Calculated properties

O2 adsorbed on N/Ti-terminated TiN(100) | detailed balance with unit sticking on rev-vdW-DF2 (remark: this method missed its lab check on binding energies) | base-10 logarithm of the desorption rate constant in s⁻¹ at 200 °C -14.8 | base-10 logarithm of the desorption rate constant in s⁻¹ at 300 °C -9.3 | base-10 logarithm of the desorption rate constant in s⁻¹ at 400 °C -5.5